Compound  System  Method  Remark  Result
pristine molybdenum (110) substrate  Cl atom (bonded to 3 Mo of the surface) of reacted WOCl4 (split into Cl3OW (on Mo) and Cl (on Mo)), surface coverage 0.89 nm⁻²  r²SCAN ΔSCF on r²SCAN+rVV10 geometries  not checked against measurements; other products may be lower  Cl 2p3/2 binding energy shift relative to Cl bonded to W in gas-phase WOCl4 (work function of the adsorbate-free surface added) -2.02 eV; Cl 2p3/2 BE shift, initial-state part (adsorbate-free surface WF added, reference: Cl bonded to W in gas-phase WOCl4) 0.56 eV; Cl 2p3/2 BE shift due to final-state effects, referenced to Cl bound to W in WOCl4 vapor (WF of the adsorbate-free surface added to the BE) -2.58 eV
Tl-substituted Si3Ge (P-4m2, 3.12% of Ge atoms replaced, dopant density 3.8×10²⁰ cm⁻³)  ordered alloy, periodically repeated neutral dopants, lattice constants fixed at the undoped r2SCAN values, no SOC  HSE06 on r²SCAN geometries  this method missed its lab check  calculated ΔEg on doping (host-like band edges) -0.180 eV
(101) face of α-cristobalite (SiO2) bearing 4.9 single silanols (≡Si–OH) per square nanometre  reaction O-BMe2* + NH3 → O-BMe(NH2)* + CH4 (co-reactant's ligand exchange; following O-H* + BMe3 → O-BMe2* + CH4; the grafted B is bonded to one O of the surface), cell area 1.63 nm²  r²SCAN+rVV10  -  newly formed B–N bond distance in the final state 1.42 angstrom; newly formed H–O bond distance in the final state 0.98 angstrom
2H-phase MoTe2 (P63/mmc) with 2.08% I-for-Te substitution (dopant concentration 5.4×10²⁰ cm⁻³)  layered bulk, periodic dopants (q = 0), undoped r2SCAN+rVV10 cell, w/o SOC  r²SCAN on r²SCAN+rVV10 geometries  not checked against measurements; the sampled k-points may miss some valleys  height of the Fermi level above the conduction band bottom in the undoped crystal with the same free-electron density and a uniform neutralising background 0.127 eV
w-AlN  zinc-vacancy pair (Zn_Al–V_N), charge -1, spin 1/2, about Cs symmetry, nucleus: Al with 4 N at 1.87 to 1.90 Å, 5.9 Å from the atom with the most spin, mean of 2 alike  HSE06  -  aluminum-27 nuclear quadrupole coupling eQV_zz/h 2.56 MHz; EFG asymmetry parameter η 0.84; spin-up minus spin-down electron count in the atom's Voronoi cell 0.007 electrons; s-projected spin magnetization within the atom's PAW sphere 0.001 electrons; l = 1 component of the spin population in the atom's PAW sphere 0.002 electrons; d contribution to the site's PAW-sphere spin magnetisation 0.001 electrons
gas-phase ligand-exchange reaction Sn(CH3)2Cl2 + Al(CH3)3 → Sn(CH3)3Cl + Al(CH3)2Cl  -  ωB97M-V//ωB97X-D3(BJ)  not checked against measurements  activation enthalpy at 298 K relative to the separated reactants on the singlet surface 3.8 kJ mol⁻¹
SiCl3CH3 adsorbed on Ti5Si3(0001) exposing both Si and Ti atoms  -  detailed balance with unit sticking on rev-vdW-DF2  this method missed its lab check on binding energies; the program warned about an electronic state  desorption rate constant at 200 °C, log10(k/s⁻¹) 6.5; desorption rate constant at 300 °C, log10(k/s⁻¹) 8.3; desorption rate constant at 400 °C, log10(k/s⁻¹) 9.5
C substituting for Si close to the interface between SiO2 and 4H-SiC(1-100)  interface 1, depth 1.3 Å into a-SiO2, 4 oxygen neighbors  HISS  one site in one model; one charge is only metastable; the same calculation in HSE06 missed its lab check  thermodynamic transition level ε(+1/0) relative to the 4H-SiC valence band maximum -0.14 eV